Simulation summary

[r2SCAN meta-GGA] hexagonal LiIr (space group P-6m2): DOS at the Fermi level (SOC included) = 0.61 per eV per atom, atomization energy per atom with SOC = 4.25 eV atom⁻¹